## an O vacancy holding one H in amorphous Sn-Zn oxide (Sn:Zn = 1:2), mean over sites
HISS + transition-state theory with r2SCAN prefactors results
remark: a learned potential made the glass; not checked against measurements
log10 of the lowest-barrier hop's rate per second (charge +1, from H on metal to a hydroxyl, at 100 °C): -2.0
log10 of the lowest-barrier hop's rate per second (charge +1, from H on metal to a hydroxyl, at 250 °C): 2.3
log10 of the lowest-barrier hop's rate per second (charge +1, from H on metal to a hydroxyl, at 400 °C): 4.8

## amorphous InGaZnO4 containing an H_i defect, per-site values, averaged
r2SCAN + transition-state theory results
remark: a learned potential made the glass; not checked against measurements; leaves out hops that are too fast for the theory, which lowers the mean
log10 of the lowest-barrier hop's rate per second (charge +1, the proton moves to another O, at 400 °C): 8.6

## V_O in amorphous In-Zn-O (In:Zn = 2:1 at. ratio), per-site values, averaged
DD-PBE0 + transition-state theory with r2SCAN prefactors results
remark: a learned potential made the glass; not checked against measurements
log10 of the lowest-barrier hop's rate per second (charge +2, the vacancy moves, at 100 °C): 4.0
log10 of the lowest-barrier hop's rate per second (charge +2, the vacancy moves, at 250 °C): 6.6

## O vacancy filled by one H in amorphous In-Ga-Sn oxide, In:Ga:Sn atomic ratio 4:1:1, per-site values, averaged
DD-PBE0 + transition-state theory with r2SCAN prefactors results
remark: a learned potential made the glass; not checked against measurements; in r2SCAN it would probably ionise first at some sites
log10 of the lowest-barrier hop's rate per second (charge +1, H moves among the metals, at 100 °C): -11.6
log10 of the lowest-barrier hop's rate per second (charge +1, H moves among the metals, at 250 °C): -4.5
log10 of the lowest-barrier hop's rate per second (charge +1, H moves among the metals, at 400 °C): -0.6

## V_O in amorphous In-W-O (In:W = 5:1 at. ratio), per-site values, averaged
HSE06 + transition-state theory with r2SCAN prefactors results
remark: a learned potential made the glass; not checked against measurements
log10 of the lowest-barrier hop's rate per second (charge +2, the vacancy moves, at 100 °C): 4.1
log10 of the lowest-barrier hop's rate per second (charge +2, the vacancy moves, at 250 °C): 6.6
log10 of the lowest-barrier hop's rate per second (charge +2, the vacancy moves, at 400 °C): 7.9

## H at an interstitial site in amorphous In-Mg-Zn oxide (In:Mg:Zn = 3:1:2 at. ratio), per-site values, averaged
HSE06 (relaxed in HSE06) + transition-state theory with r2SCAN prefactors results
remark: a learned potential made the glass; not checked against measurements; in r2SCAN it would probably ionise first at some sites
log10 of the lowest-barrier hop's rate per second (charge -1, H moves among the metals, at 100 °C): 3.8
log10 of the lowest-barrier hop's rate per second (charge -1, H moves among the metals, at 250 °C): 6.6
log10 of the lowest-barrier hop's rate per second (charge -1, H moves among the metals, at 400 °C): 8.1

## V_O in amorphous In-Mg-O (In:Mg = 5:1 at. ratio), per-site values, averaged
r2SCAN + transition-state theory results
remark: a learned potential made the glass; not checked against measurements
log10 of the lowest-barrier hop's rate per second (charge +2, the vacancy moves, at 100 °C): 5.2
log10 of the lowest-barrier hop's rate per second (charge +2, the vacancy moves, at 250 °C): 7.4
log10 of the lowest-barrier hop's rate per second (charge +2, the vacancy moves, at 400 °C): 8.7

## O vacancy filled by one H in amorphous In-Sn-Zn oxide, In:Sn:Zn atomic ratio 3:1:2, per-site values, averaged
DD-PBE0 + transition-state theory with r2SCAN prefactors results
remark: a learned potential made the glass; not checked against measurements; only 6 of 12 sites gave a value; in r2SCAN it would probably ionise first at some sites
log10 of the lowest-barrier hop's rate per second (charge +1, H moves among the metals, at 100 °C): -4.2
log10 of the lowest-barrier hop's rate per second (charge +1, H moves among the metals, at 250 °C): 0.8
log10 of the lowest-barrier hop's rate per second (charge +1, H moves among the metals, at 400 °C): 3.5